At the r2SCAN+U level, MgFe₂Cr₃O₈ in Cm shows an electron mass (along b) of 21 m_e and an electron mass (along a) of 33 m_e.